DFT results

4H-SiC [P63mc], Cl on C's site next to vanadium (V, which isn't a vacancy) on Si's site, 4H polytype, charge +3, spin 1/2, on the quasi-cubic site of C and the quasi-cubic site of Si, about Cs symmetry, nucleus: V with 4 C at 1.88 to 2.22 Å, 1 Cl at 2.47 Å and 3 Si at 2.57 to 2.62 Å, part of the defect and with the most spin by PBEsol on HSE06 geometries (remark: not checked against measurements) => eQV_zz/h (⁵¹V) -8.93 MHz